Calculated properties

compound, system, method, remark, formation energy (against NH3(g) and H2(g)) [eV], change in adsorption energy from the clean surface (positive if weaker) [eV]
nitrogen atom adsorbed on Al/Co-terminated CoAl (110) at an Al(CH₃) precoverage of 6.6 per nm², 0.91 nm² surface supercell, r2SCAN+rVV10//rev-vdW-DF2, the same calculation in rev-vdW-DF2 missed its lab check on clean surfaces; the slab's lower magnetic state isn't used, 0.98, 0.96